Formula & Case & Method & Remark & BE(Hf 4f7/2) relative to E_vac of the surface prior to adsorption (single-line experimental calibration) [eV] \\
\hline
hydroxylated monoclinic HfO2(001), with 7.6 bridging OH per nm² & Hf atom (bonded to 4 Cl, and to 3 O of the surface) of intact adsorbed HfCl4, coverage 0.95 per nm² & HSE06 ΔSCF on r2SCAN+rVV10 geometries & its lab check passed, but had no case like this; partly dissociated, with a bond stretched by over 18%; its calibration, in a metal, may not carry over; less sure for a transition metal in a compound & 21.99 \\